r2SCAN shifted to the HSE06 gap predicts that NaTlB₂F₈ (P3̄, #147) has a refractive index in the long-wavelength limit of 1.43, an electronic dielectric constant of 2.04, a n(589 nm) of 1.44, a birefringence Δn at long wavelengths of 0.002, a double refraction for 589 nm light of 0.002 and an Abbe number of 58.

r2SCAN+rVV10 shifted to the HSE06 gap predicts that C₁₀H₉Cl₂N₃O₅ (P1̄, #2) has a refractive index in the long-wavelength limit of 1.90, an electronic dielectric constant of 3.60, a n(589 nm) of 2.04, a birefringence Δn at long wavelengths of 0.572, a double refraction for 589 nm light of 0.857 and a direct absorption edge (α = 1 μm⁻¹) of 2.04 eV.